DFT results

With DFT-HSE06, we obtain for YSc2Al3N6 [C2] a calculated band gap of 2.0 eV.

Calculations on C1 Mn1 O1 Si1 [Cm] (-1.5% biaxial strain in the (001) plane) with revTPSS yield an electron effective mass m* of 1.32 m_0.

With HSE06@PBE, we obtain for RuIn3 [P42/mnm] a calculated band gap of 0.6 eV.

With DFT-PBE, we obtain for Co3 Ni2 Si10 [Immm] an enthalpy of formation of -0.5 eV atom⁻¹.

With DFT-r2SCAN, we obtain for Lu1 O4 Ta1 [P-4m2] a direction-averaged hole mass mh (harmonic mean) of 1.470 m_0.

Calculations on Al1 Fe1 Sm2 [Pbcm] with DFT-PBE yield a cell parameter a of 5.588 Å, a b of 11.23 Å and a unit-cell parameter c of 5.788 Å.

With DFT-PBE, we obtain for Pt2 Si1 [P6_3/mmc] a D(E) averaged from about 0.2 eV below to about 0.2 eV above EF of 0.408 states/eV per atom.

Calculations on Ag1 Bi1 Br6 Cs2 [Fm-3m] (-1.6% biaxial strain in the (001) plane) with DFT-PBEsol yield an atomic volume of 34 A^3/atom.

Calculations on Ni1 Pt2 Rh1 [P3m1] with PET-OMat-S (machine-learned potential) yield a B0 of 222 GPa.

Calculations on Ge1 Si11 [P3m1] with DFT-PBEsol yield an enthalpy of formation of 0.0 eV atom⁻¹.

With DFT (LDA), we obtain for NiSi [Pmmn] a total density of states (TDOS) at EF of 0.266 states/eV per atom and an average Fermi velocity of 5.828 10⁵ m/s.

Calculations on a 2D slab of Mo1 S2 Se1 Te1 W1 (+0.8% uniaxial strain along a shortest lattice vector) with DFT-PBEsol (remark: doubtful) yield an EA of 4.5 eV.